Simulation summary

When amorphous Ge44Si26Se30 is calculated with r2SCAN+rVV10 (remark: a learned potential made the glass), the specific heat capacity in the harmonic approximation at 100 K is 0.226 J/(g K), the specific heat capacity in the harmonic approximation at 150 K is 0.288 J/(g K), the specific heat capacity in the harmonic approximation at 200 K is 0.324 J/(g K), the specific heat capacity in the harmonic approximation at 250 K is 0.346 J/(g K), the specific heat capacity in the harmonic approximation at 300 K is 0.359 J/(g K) and the specific heat capacity in the harmonic approximation at 400 K is 0.374 J/(g K). When amorphous Sn26.6Ga4.6Zn4.3O64.5 is calculated with r2SCAN+rVV10 (remark: a learned potential made the glass), the specific heat capacity in the harmonic approximation at 100 K is 0.165 J/(g K), the specific heat capacity in the harmonic approximation at 150 K is 0.246 J/(g K), the specific heat capacity in the harmonic approximation at 200 K is 0.310 J/(g K), the specific heat capacity in the harmonic approximation at 250 K is 0.358 J/(g K), the specific heat capacity in the harmonic approximation at 300 K is 0.393 J/(g K) and the specific heat capacity in the harmonic approximation at 400 K is 0.438 J/(g K). When melt-quenched amorphous Hf0.6Zr0.28Al0.12O1.94 is calculated with r2SCAN+rVV10 (remark: a learned potential made the glass), the specific heat capacity in the harmonic approximation at 100 K is 0.131 J/(g K), the specific heat capacity in the harmonic approximation at 150 K is 0.200 J/(g K), the specific heat capacity in the harmonic approximation at 200 K is 0.256 J/(g K), the specific heat capacity in the harmonic approximation at 250 K is 0.298 J/(g K), the specific heat capacity in the harmonic approximation at 300 K is 0.328 J/(g K) and the specific heat capacity in the harmonic approximation at 400 K is 0.368 J/(g K). We ran r2SCAN+rVV10 on amorphous Ta17.1Ti13.4O69.5 (remark: a learned potential made the glass) and found that its specific heat capacity in the harmonic approximation at 100 K is 0.152 J/(g K), its specific heat capacity in the harmonic approximation at 150 K is 0.231 J/(g K), its specific heat capacity in the harmonic approximation at 200 K is 0.294 J/(g K), its specific heat capacity in the harmonic approximation at 250 K is 0.342 J/(g K), its specific heat capacity in the harmonic approximation at 300 K is 0.378 J/(g K) and its specific heat capacity in the harmonic approximation at 400 K is 0.425 J/(g K). We ran r2SCAN+rVV10 on amorphous B18.6Si18.6O57.7N5 (remark: a learned potential made the glass) and found that its specific heat capacity in the harmonic approximation at 100 K is 0.292 J/(g K), its specific heat capacity in the harmonic approximation at 150 K is 0.444 J/(g K), its specific heat capacity in the harmonic approximation at 200 K is 0.578 J/(g K), its specific heat capacity in the harmonic approximation at 250 K is 0.695 J/(g K), its specific heat capacity in the harmonic approximation at 300 K is 0.796 J/(g K) and its specific heat capacity in the harmonic approximation at 400 K is 0.958 J/(g K). When amorphous Ge40Sb26Se20Te14 is calculated with r2SCAN+rVV10 (remark: a learned potential made the glass), the specific heat capacity in the harmonic approximation at 500 K is 0.260 J/(g K) and the specific heat capacity in the harmonic approximation at 600 K is 0.262 J/(g K). When amorphous Hf20.8Zr11.1La1.7O66.4 is calculated with r2SCAN+rVV10 (remark: a learned potential made the glass), the specific heat capacity in the harmonic approximation at 100 K is 0.130 J/(g K), the specific heat capacity in the harmonic approximation at 150 K is 0.197 J/(g K), the specific heat capacity in the harmonic approximation at 200 K is 0.249 J/(g K), the specific heat capacity in the harmonic approximation at 250 K is 0.287 J/(g K), the specific heat capacity in the harmonic approximation at 300 K is 0.315 J/(g K) and the specific heat capacity in the harmonic approximation at 400 K is 0.351 J/(g K). When amorphous nickel-iron-boron (46 at.% Ni, 38 at.% Fe and 16 at.% B) is calculated with r2SCAN (remark: a learned potential made the glass; some cells are partly ordered), the specific heat capacity in the harmonic approximation at 100 K is 0.238 J/(g K), the specific heat capacity in the harmonic approximation at 150 K is 0.330 J/(g K), the specific heat capacity in the harmonic approximation at 200 K is 0.384 J/(g K), the specific heat capacity in the harmonic approximation at 250 K is 0.416 J/(g K), the specific heat capacity in the harmonic approximation at 300 K is 0.438 J/(g K) and the specific heat capacity in the harmonic approximation at 400 K is 0.462 J/(g K). When amorphous germanium-selenium (44 at.% Ge and 56 at.% Se) is calculated with r2SCAN+rVV10 (remark: a learned potential made the glass), the specific heat capacity in the harmonic approximation at 500 K is 0.321 J/(g K) and the specific heat capacity in the harmonic approximation at 600 K is 0.323 J/(g K). We ran r2SCAN+rVV10 on amorphous Si15.5Ca14.7B9.6O60.2 (remark: a learned potential made the glass) and found that its specific heat capacity in the harmonic approximation at 100 K is 0.303 J/(g K), its specific heat capacity in the harmonic approximation at 150 K is 0.458 J/(g K), its specific heat capacity in the harmonic approximation at 200 K is 0.580 J/(g K), its specific heat capacity in the harmonic approximation at 250 K is 0.678 J/(g K), its specific heat capacity in the harmonic approximation at 300 K is 0.758 J/(g K) and its specific heat capacity in the harmonic approximation at 400 K is 0.879 J/(g K). We ran r2SCAN+rVV10 on amorphous Al28.6B14.1O43.5N13.7 (remark: a learned potential made the glass) and found that its specific heat capacity in the harmonic approximation at 100 K is 0.237 J/(g K), its specific heat capacity in the harmonic approximation at 150 K is 0.410 J/(g K), its specific heat capacity in the harmonic approximation at 200 K is 0.565 J/(g K), its specific heat capacity in the harmonic approximation at 250 K is 0.698 J/(g K), its specific heat capacity in the harmonic approximation at 300 K is 0.808 J/(g K) and its specific heat capacity in the harmonic approximation at 400 K is 0.970 J/(g K). We ran r2SCAN+rVV10 on amorphous Si19.6La10.5Ti4.9O64.9 (remark: a learned potential made the glass) and found that its specific heat capacity in the harmonic approximation at 100 K is 0.213 J/(g K), its specific heat capacity in the harmonic approximation at 150 K is 0.315 J/(g K), its specific heat capacity in the harmonic approximation at 200 K is 0.395 J/(g K), its specific heat capacity in the harmonic approximation at 250 K is 0.459 J/(g K), its specific heat capacity in the harmonic approximation at 300 K is 0.511 J/(g K) and its specific heat capacity in the harmonic approximation at 400 K is 0.585 J/(g K). When amorphous Pb14.5Zr13.7Al12O59.8 is calculated with r2SCAN+rVV10 (remark: a learned potential made the glass), the specific heat capacity in the harmonic approximation at 500 K is 0.404 J/(g K) and the specific heat capacity in the harmonic approximation at 600 K is 0.417 J/(g K). We ran r2SCAN+rVV10 on amorphous Si24.6B5.3Y5.3O64.9 (remark: a learned potential made the glass) and found that its specific heat capacity in the harmonic approximation at 100 K is 0.254 J/(g K), its specific heat capacity in the harmonic approximation at 150 K is 0.388 J/(g K), its specific heat capacity in the harmonic approximation at 200 K is 0.499 J/(g K), its specific heat capacity in the harmonic approximation at 250 K is 0.592 J/(g K), its specific heat capacity in the harmonic approximation at 300 K is 0.670 J/(g K) and its specific heat capacity in the harmonic approximation at 400 K is 0.789 J/(g K). When amorphous Si24.1Mg6.6Y4.3B3.9O48.8N12.2 is calculated with r2SCAN+rVV10 (remark: a learned potential made the glass), the specific heat capacity in the harmonic approximation at 100 K is 0.241 J/(g K), the specific heat capacity in the harmonic approximation at 150 K is 0.387 J/(g K), the specific heat capacity in the harmonic approximation at 200 K is 0.509 J/(g K), the specific heat capacity in the harmonic approximation at 250 K is 0.610 J/(g K), the specific heat capacity in the harmonic approximation at 300 K is 0.693 J/(g K) and the specific heat capacity in the harmonic approximation at 400 K is 0.816 J/(g K). When amorphous titanium-aluminum-carbon (40 at.% Ti, 35 at.% Al and 25 at.% C) is calculated with r2SCAN (remark: a learned potential made the glass), the specific heat capacity in the harmonic approximation at 500 K is 0.725 J/(g K) and the specific heat capacity in the harmonic approximation at 600 K is 0.743 J/(g K). We ran r2SCAN+rVV10 on amorphous Ti21.2Hf8.2Lu4.8O65.9 (remark: a learned potential made the glass) and found that its specific heat capacity in the harmonic approximation at 500 K is 0.506 J/(g K) and its specific heat capacity in the harmonic approximation at 600 K is 0.525 J/(g K). We ran r2SCAN+rVV10 on amorphous HfTiO4 (remark: a learned potential made the glass) and found that its specific heat capacity in the harmonic approximation at 100 K is 0.145 J/(g K), its specific heat capacity in the harmonic approximation at 150 K is 0.228 J/(g K), its specific heat capacity in the harmonic approximation at 200 K is 0.294 J/(g K), its specific heat capacity in the harmonic approximation at 250 K is 0.344 J/(g K), its specific heat capacity in the harmonic approximation at 300 K is 0.381 J/(g K) and its specific heat capacity in the harmonic approximation at 400 K is 0.428 J/(g K). When amorphous germanium-selenium (22 at.% Ge and 78 at.% Se) is calculated with r2SCAN+rVV10 (remark: a learned potential made the glass), the specific heat capacity in the harmonic approximation at 500 K is 0.315 J/(g K) and the specific heat capacity in the harmonic approximation at 600 K is 0.317 J/(g K). When amorphous Ti30Si3.3O66.7 is calculated with r2SCAN+rVV10 (remark: a learned potential made the glass), the specific heat capacity in the harmonic approximation at 100 K is 0.242 J/(g K), the specific heat capacity in the harmonic approximation at 150 K is 0.395 J/(g K), the specific heat capacity in the harmonic approximation at 200 K is 0.519 J/(g K), the specific heat capacity in the harmonic approximation at 250 K is 0.613 J/(g K), the specific heat capacity in the harmonic approximation at 300 K is 0.684 J/(g K) and the specific heat capacity in the harmonic approximation at 400 K is 0.778 J/(g K). We ran r2SCAN on amorphous Co80P20 (remark: a learned potential made the glass) and found that its specific heat capacity in the harmonic approximation at 100 K is 0.233 J/(g K), its specific heat capacity in the harmonic approximation at 150 K is 0.323 J/(g K), its specific heat capacity in the harmonic approximation at 200 K is 0.373 J/(g K), its specific heat capacity in the harmonic approximation at 250 K is 0.402 J/(g K), its specific heat capacity in the harmonic approximation at 300 K is 0.420 J/(g K) and its specific heat capacity in the harmonic approximation at 400 K is 0.440 J/(g K). When amorphous In29.2Ga6.6Zn5.3O58.9 is calculated with r2SCAN+rVV10 (remark: a learned potential made the glass), the specific heat capacity in the harmonic approximation at 500 K is 0.446 J/(g K) and the specific heat capacity in the harmonic approximation at 600 K is 0.458 J/(g K). When amorphous Al29.9Si8.4O61.7 is calculated with r2SCAN+rVV10 (remark: a learned potential made the glass), the specific heat capacity in the harmonic approximation at 500 K is 1.01 J/(g K) and the specific heat capacity in the harmonic approximation at 600 K is 1.06 J/(g K). We ran r2SCAN+rVV10 on amorphous In17.3Ge9.8W6.8O66 (remark: a learned potential made the glass) and found that its specific heat capacity in the harmonic approximation at 500 K is 0.438 J/(g K) and its specific heat capacity in the harmonic approximation at 600 K is 0.454 J/(g K). We ran r2SCAN+rVV10 on amorphous Pb18.3O57.5Bi12.2Al6.1Si5.9 (remark: a learned potential made the glass) and found that its specific heat capacity in the harmonic approximation at 500 K is 0.297 J/(g K) and its specific heat capacity in the harmonic approximation at 600 K is 0.305 J/(g K). We ran r2SCAN+rVV10 on amorphous gallium-germanium-antimony-tellurium (6 at.% Ga, 13 at.% Ge, 28 at.% Sb and 53 at.% Te) (remark: a learned potential made the glass) and found that its specific heat capacity in the harmonic approximation at 100 K is 0.178 J/(g K), its specific heat capacity in the harmonic approximation at 150 K is 0.197 J/(g K), its specific heat capacity in the harmonic approximation at 200 K is 0.205 J/(g K), its specific heat capacity in the harmonic approximation at 250 K is 0.209 J/(g K), its specific heat capacity in the harmonic approximation at 300 K is 0.211 J/(g K) and its specific heat capacity in the harmonic approximation at 400 K is 0.213 J/(g K). When amorphous cobalt-tantalum-tungsten (84 at.% Co, 10 at.% Ta and 6 at.% W) is calculated with r2SCAN (remark: a learned potential made the glass; some cells are partly ordered), the specific heat capacity in the harmonic approximation at 100 K is 0.185 J/(g K), the specific heat capacity in the harmonic approximation at 150 K is 0.242 J/(g K), the specific heat capacity in the harmonic approximation at 200 K is 0.271 J/(g K), the specific heat capacity in the harmonic approximation at 250 K is 0.286 J/(g K), the specific heat capacity in the harmonic approximation at 300 K is 0.295 J/(g K) and the specific heat capacity in the harmonic approximation at 400 K is 0.304 J/(g K). We ran r2SCAN+rVV10 on amorphous La22Nb12.9O65.2 (remark: a learned potential made the glass) and found that its specific heat capacity in the harmonic approximation at 100 K is 0.181 J/(g K), its specific heat capacity in the harmonic approximation at 150 K is 0.257 J/(g K), its specific heat capacity in the harmonic approximation at 200 K is 0.312 J/(g K), its specific heat capacity in the harmonic approximation at 250 K is 0.350 J/(g K), its specific heat capacity in the harmonic approximation at 300 K is 0.377 J/(g K) and its specific heat capacity in the harmonic approximation at 400 K is 0.412 J/(g K). When amorphous iron-aluminum-boron (55 at.% Fe, 20 at.% Al and 25 at.% B) is calculated with r2SCAN (remark: a learned potential made the glass), the specific heat capacity in the harmonic approximation at 500 K is 0.595 J/(g K) and the specific heat capacity in the harmonic approximation at 600 K is 0.608 J/(g K). We ran r2SCAN+rVV10 on amorphous Ta2O5 (remark: a learned potential made the glass) and found that its specific heat capacity in the harmonic approximation at 500 K is 0.347 J/(g K) and its specific heat capacity in the harmonic approximation at 600 K is 0.360 J/(g K). We ran r2SCAN+rVV10 on amorphous SiN:H (45 at.% Si, 15 at.% N and 40 at.% H, ρ = 2.065 g/cm³) (remark: a learned potential made the glass) and found that its specific heat capacity in the harmonic approximation at 500 K is 1.17 J/(g K) and its specific heat capacity in the harmonic approximation at 600 K is 1.26 J/(g K). When amorphous As37Te63 is calculated with r2SCAN+rVV10 (remark: a learned potential made the glass), the specific heat capacity in the harmonic approximation at 100 K is 0.183 J/(g K), the specific heat capacity in the harmonic approximation at 150 K is 0.206 J/(g K), the specific heat capacity in the harmonic approximation at 200 K is 0.216 J/(g K), the specific heat capacity in the harmonic approximation at 250 K is 0.221 J/(g K), the specific heat capacity in the harmonic approximation at 300 K is 0.224 J/(g K) and the specific heat capacity in the harmonic approximation at 400 K is 0.227 J/(g K).